DFT-r2SCAN predicts that NbMn4Ni15 [P4/mmm] has a magnetic moment per atom of 1.10 μB per atom.
DFT-r2SCAN gives Pu2ONBr [C2/m] a magnetic moment per atom of 0.00 μB per atom.